Computed values

HSE06 predicts that a lithium dopant on a copper site in CuAuF5 (space group C2/c) (substituted fraction x = 1/4) has a theoretical occupied-unoccupied gap of 0.088 eV, a total spin moment m_s of the cell of 2 Bohr magnetons and a max. atomic spin moment m_s of 0.831 Bohr magnetons.
HSE06 gives Ge substituting for Bi in CsNa2Bi (space group Pmmn) (12.5% Ge) a theoretical occupied-unoccupied gap of 0.000 eV.
PBEsol gives a sulfur dopant on a tellurium site in Ge3Se2Te (space group P2_1/m) (substituted fraction x = 1/8) (remark: doubtful: the k-points may have missed a band edge, or a crossing of bands) a theoretical occupied-unoccupied gap of 0.110 eV.
r²SCAN gives a neutral antimony-site vacancy (site 2 of 6) in InGaAl2Sb4 (space group Amm2) (periodic cell with 32 atoms) a theoretical occupied-unoccupied gap of 0.000 eV.
PBE0 predicts that Ni substituting for V in VNbO4 (space group C2/c) (1 in 4) has a theoretical occupied-unoccupied gap of 1.720 eV, a total spin moment m_s of the cell of 7 Bohr magnetons and a max. atomic spin moment m_s of 1.726 Bohr magnetons.
HSE06 predicts that a phosphorus dopant on a germanium site (site 3 of 3) in Ge5Si3 (space group P-4m2) (substituted fraction x = 1/20) has a theoretical occupied-unoccupied gap of 0.000 eV.
PBEsol gives Sr substituting for Mg (3-fold site) in Mg3BN3 (space group P63/mmc) (1 in 24) a theoretical occupied-unoccupied gap of 0.065 eV.
mBEEF gives a neutral As vacancy (site 3 of 5) in In4Ga2PAs5 (space group Pm) (24-atom cell) a theoretical occupied-unoccupied gap of 0.000 eV.
LDA predicts that a silicon dopant on a gallium site in In3GaAl4P8 (space group P3m1) (substituted fraction x = 1/4) has a theoretical occupied-unoccupied gap of 0.000 eV.
HSE06 gives a gallium dopant on a silicon site (site 4 of 6) in Si8CGe7 (space group Pmm2) (substituted fraction x = 1/16) a theoretical occupied-unoccupied gap of 0.000 eV.
r²SCAN predicts that Bi substituting for Te (site 4 of 5) in Hg5ZnSeTe5 (space group P1) (1 in 15) has a theoretical occupied-unoccupied gap of 0.000 eV.
r²SCAN gives Hg4SSe2Te (space group I-42m) a theoretical occupied-unoccupied gap of 0.000 eV.
GW (G0W0 from r²SCAN) gives a neutral hydrogen-site vacancy in Li4HF3 (space group Pm-3m) (periodic cell with 32 atoms) a theoretical occupied-unoccupied gap of 4.510 eV.
N12-SX gives Li3IrO4 (space group P-1) a theoretical occupied-unoccupied gap of 1.990 eV and a max. atomic spin moment m_s of 1.208 Bohr magnetons.
N12 predicts that an iron dopant on a manganese site in Mg3MnO4 (space group Cmmm) (substituted fraction x = 1/8) has a theoretical occupied-unoccupied gap of 0.229 eV.
LDA gives a substitutional silver atom in trigonal selenium (with 11.1% silver) a theoretical occupied-unoccupied gap of 0.000 eV.
optB88-vdW gives P substituting for S in a sheet of Ta2S (1 in 8) a theoretical occupied-unoccupied gap of 0.000 eV.
TM gives neutral antisite arsenic on the indium sublattice (site 5 of 7) in In7GaAs5Sb3 (space group R3m) (periodic cell with 48 atoms) a theoretical occupied-unoccupied gap of 0.000 eV.
r²SCAN predicts that In8P2SnAs5 (space group P2) (middle pair) has a theoretical occupied-unoccupied gap of 0.000 eV.
HSE06 predicts that Zr2Co12GaSi6 (space group Pm) (pair in the close arrangement) has a theoretical occupied-unoccupied gap of 0.000 eV.
PBEsol gives a vanadium dopant on a scandium site (site 1 of 2) in Sc2S3 (scandium(III) sulfide) (space group Fddd) (substituted fraction x = 1/16) a theoretical occupied-unoccupied gap of 0.000 eV.
r²SCAN gives a neutral iridium-site vacancy in IrAsTe (space group P2_1/c) (periodic cell with 24 atoms) a theoretical occupied-unoccupied gap of 0.000 eV.
PBEsol predicts that a lead dopant on a cobalt site in AuCoO2 (space group P6_3/mmc) (with 25% lead) has a theoretical occupied-unoccupied gap of 0.000 eV.
PBEsol gives In7GaGeP7 (space group P1) (dopants on mutually distant sites) a theoretical occupied-unoccupied gap of 0.000 eV.
N12 predicts that B substituting for Zn (site 2 of 2) in CdHgZn2Te4 (space group R3m) (1 in 8) has a theoretical occupied-unoccupied gap of 0.000 eV.
r²SCAN+D3(BJ) gives a bromine dopant on a sulfur site (site 1 of 4) in hexagonal zinc indium sulfide (space group P-3m1) (substituted fraction x = 1/24) a theoretical occupied-unoccupied gap of 0.000 eV.
LDA gives a mercury dopant on a cadmium site in wurtzite-stannite copper cadmium tin sulfide (substituted fraction x = 1/4) a theoretical occupied-unoccupied gap of 0.000 eV.
PBEsol gives a neutral germanium-site vacancy (next to 4 Ge) in Ge4Si (space group I4_1/amd) (periodic cell with 50 atoms) a theoretical occupied-unoccupied gap of 0.000 eV.
HSE06 predicts that a fluorine dopant on an oxygen site in Rb2BaO2 (space group C2/m) (substituted fraction x = 1/14) (remark: doubtful: the run may have ended in a false, metastable or unconverged electronic or spin state) has a theoretical occupied-unoccupied gap of 0.000 eV, a total spin moment m_s of the cell of 0.000 Bohr magnetons and a max. atomic spin moment m_s of 0.000 Bohr magnetons.
TM gives a tin dopant on a phosphorus site (site 4 of 4) in InAl2BP4 (space group Pm) (substituted fraction x = 1/16) a theoretical occupied-unoccupied gap of 0.000 eV.
PBEsol gives Ga4Al3N3P4 (space group Cm) a theoretical occupied-unoccupied gap of 0.000 eV.
PBEsol predicts that a cadmium dopant on an indium site (site 5 of 5) in In5Ga2P4As3 (space group Cm) (substituted fraction x = 1/10) has a theoretical occupied-unoccupied gap of 0.000 eV.